First-principles data

r2SCAN run on Tl3LaO6 in Ia-3 finished: calculated bandgap energy = 0.6 eV
an optimally tuned hybrid with spin-orbit coupling run on La3InO6 in Cmc21 finished: calculated bandgap energy = 4.8 eV
r2SCAN run on Ca2SnGe2 in P4/mbm finished: calculated bandgap energy = 0.0 eV
HSE06 run on Co2SiO4 in Fd-3m finished: calculated bandgap energy = 3.7 eV